First-principles data

Ac2 Ag1 Li1 O4 (space group P2_1); HSE; calculated direct band gap: 3.33 eV; calculated band gap with SOC: 3.06 eV
Bi1 Mg2 O6 P1 (space group Cmcm); r²SCAN+rVV10; E_form: -2.6 eV atom⁻¹
Ag2 F18 Pd7 (space group P2_1/c), (001)-oriented surface; r²SCAN+rVV10; surface energy σ: 0.9 J/m2
Mn6Ti2N7 (space group P4/mmm), neutral N vacancy; r²SCAN; ΔM_tot per vacancy: -0.69 Bohr magnetons
NbIn7Sb8 (space group F-43m), (110) surface; r²SCAN (remark: on (110), C next to In, H to In and Sb); dissociative adsorption barrier of gas-phase CH4 (r2SCAN): 2.29 eV; r2SCAN CH4* dissociation barrier: 2.38 eV; r2SCAN transition-state energy for CH4 dissociation: 2.29 eV
Ba2 Ir1 O6 (space group Fm-3m); r²SCAN; atomic volume: 15 Å3/atom
Ca1 O5 Pt1 Si1 (space group C2/c); HSE; calculated bandgap: 2.3 eV
Ca1 Cu1 H5 Sr1 (space group Ama2); r²SCAN+rVV10; calculated bandgap: 2.1 eV
L11 PtCu (space group R-3m), (01-15) surface; r²SCAN; vacuum work function: 5.0 eV
Be1 Cu7 Sc4 (space group P-3m1); r²SCAN; average energy of a set of vacancies: 1.19 eV
C1 Se2 Ta2 (space group P-3m1); r²SCAN; atomic volume: 18 Å3/atom
ordered HgSe0.25S0.75 (space group Pmn2_1); r²SCAN+rVV10; atomic volume: 26 Å3/atom
Hf2 N8 Sr3 Ta2 (space group C2/m); r²SCAN; B0: 166 GPa
N3 Na1 W2 (space group P6_3/mmc); r²SCAN; calculated bandgap: 0.0 eV
Cu2 Li1 S4 Sb1 (space group I-42m), (102)-oriented surface; r²SCAN+rVV10; surface energy σ: 0.6 J/m2
Bi3 Se4 (space group R-3m); rev-vdW-DF2; total magnetic moment per atom: 0.0 μB/atom
N2 Sr1 Zn2 (space group P-3m1); HSE; total magnetic moment per atom: 0.0 μB/atom
Pt8Al (space group I4/mmm), (301) surface; RPBE (remark: on (301), O next to Al, H to Pt); dissociative adsorption barrier of gas-phase H2O (RPBE): 0.11 eV; RPBE energy barrier for H2O dissociation from the molecularly adsorbed state: 0.49 eV; H2O dissociation TS energy (RPBE): 0.11 eV; E_ads(dissociated H2O, adjacent fragments, RPBE): -0.21 eV
Ag1 Mn1 Pd14 S16 (space group C2); r²SCAN (remark: the magnetic order is undecided); largest site-resolved magnetic moment: 4.09 Bohr magnetons; saturation magnetic polarisation Js: 0.00 T; magnitude of the spin polarisation P at the Fermi energy: 0.00 %; energy advantage of parallel spin alignment over the best alternative arrangement: -3.9 meV per magnetic atom
Pd7Al13 (space group Cm); r²SCAN; total magnetic moment per atom: 0.0 μB/atom
Hf3 N4 Sc1 Te2 (space group P-3m1); GGA-PBEsol; E_form: -1.5 eV atom⁻¹
Mg1 Rh1 Tl1 (space group Cmcm); r²SCAN; E_form: -0.2 eV atom⁻¹
Mo2GeSi3 (space group P4mm); r²SCAN; theoretical density: 7.01 g/cm³; E_hull (compound itself excluded from the hull): 33 meV per atom; crystal binding energy relative to isolated atoms: 5.21 eV atom⁻¹; density of states at the Fermi level: 0.07 per eV per atom
Al4 Be1 Ni1 O8 (space group Cmc2_1); r²SCAN+U; atomic volume: 9 Å3/atom